Simulation summary

the Boltzmann equation for a metal (r2SCAN, scaled by Ziman's formula, with PBEsol's spin-orbit correction) run on Zr2Pd2Au intermetallic (space group Cmcm, #63) finished: r2SCAN Ziman electron-phonon resistivity at 77 K, SOC-corrected where applicable = 7.43 μΩ cm
the Boltzmann equation for a metal (r2SCAN, scaled by Ziman's formula, with PBEsol's spin-orbit correction) run on D024 HfPt3 (space group P6_3/mmc, #194) finished: r2SCAN Ziman electron-phonon resistivity at 77 K, SOC-corrected where applicable = 3.91 μΩ cm
the Boltzmann equation for a metal (r2SCAN, scaled by Ziman's formula, with PBEsol's spin-orbit correction) run on Hf3ZrBN3 (space group Pm-3m, #221) finished: r2SCAN Ziman electron-phonon resistivity at 77 K, SOC-corrected where applicable = 2.33 μΩ cm
the Boltzmann equation for a metal (r2SCAN, scaled by Ziman's formula, with PBEsol's spin-orbit correction) run on CaMgPt intermetallic (space group Pnma, #62) finished: r2SCAN Ziman electron-phonon resistivity at 77 K, SOC-corrected where applicable = 2.21 μΩ cm
the Boltzmann equation for a metal (r2SCAN, scaled by Ziman's formula, with PBEsol's spin-orbit correction) run on Zr8Sn intermetallic (space group I4/mmm, #139) finished: r2SCAN Ziman electron-phonon resistivity at 77 K, SOC-corrected where applicable = 16.42 μΩ cm
the Boltzmann equation for a metal (r2SCAN, scaled by Ziman's formula, with PBEsol's spin-orbit correction) run on Hf2Ge3Si (space group Pmma, #51) finished: r2SCAN Ziman electron-phonon resistivity at 77 K, SOC-corrected where applicable = 3.18 μΩ cm
the Boltzmann equation for a metal (r2SCAN, scaled by Ziman's formula, with PBEsol's spin-orbit correction) run on TiTa4W3 intermetallic (space group P4/mmm, #123), spin-orbit: if heavy finished: r2SCAN Ziman electron-phonon resistivity at 77 K, SOC-corrected where applicable = 3.47 μΩ cm
the Boltzmann equation for a metal (r2SCAN, scaled by Ziman's formula, with PBEsol's spin-orbit correction) run on Rb2AuCd intermetallic (space group R3m, #160) finished: r2SCAN Ziman electron-phonon resistivity at 77 K, SOC-corrected where applicable = 5.05 μΩ cm